Computed values

| Crystal | Symmetry | System | Theory | Elastic strain energy [meV per atom] | Average in-plane stress (tensile positive) [GPa] |
|---|---|---|---|---|---|
| Al$_3$As$_2$Sb | P3m1 | +1% (0001) biaxial strain | PET-MAD-S 1.6 (machine-learned potential) | 2.044 | 1.290 |